solute Si at the Σ11 (113) [1$\bar{1}$0] symmetric tilt boundary of a bcc W bicrystal, with 1.0 solute atoms per square nanometre by r²SCAN (remark: this method missed its lab check) -> E$_{seg}$ at the most stable site (reference: most stable site in bulk W, negative = bound) -1.91 eV